According to r2SCAN meta-GGA, Hf5Ru3 (space group P4/mmm) has a lowest q = 0 optical phonon frequency ν_opt (minus sign if imaginary) of 51.20 1/cm.
At the DFT (PBEsol) level, Zr3C2 (space group P-3m1) (remark: without LO-TO splitting) shows a highest optical phonon frequency at Γ of 574 1/cm.